ordered Ba₀.₂₅Sr₀.₇₅Te₀.₅Se₀.₅ [R3̄m], Rb_Sr defect / the study of a defect (r²SCAN, along one configuration coordinate) / full width at half maximum of the defect emission at 300 K: 0.31 eV / defect Huang-Rhys factor S: 21.5
Cu₇ScAl₆O₁₄ [R3̄], N_O defect / the study of a defect (r²SCAN, along one configuration coordinate) / full width at half maximum of the defect emission at 300 K: 0.43 eV / defect Huang-Rhys factor S: 5.3
Ga₂S₃ [Cmc2₁], P_S defect / the study of a defect (r²SCAN, along one configuration coordinate) / full width at half maximum of the defect emission at 300 K: 0.44 eV / defect Huang-Rhys factor S: 24.3
Ag₂ZrSiO₅ [Pnma], N_O defect / the study of a defect (r²SCAN, along one configuration coordinate) / full width at half maximum of the defect emission at 300 K: 0.49 eV / defect Huang-Rhys factor S: 11.9